Task: estimate the GGA-PBEsol result for the (10-10) surface of Fe3Al2Ge [P63/mmc] (12.6 Å film).
Answer: density of states N(E) averaged over approximately EF ± 0.2 eV 0.707 states/eV per atom, near-EF spin polarization -45.09 % and largest single-site spin moment (m_max) 2.143 μB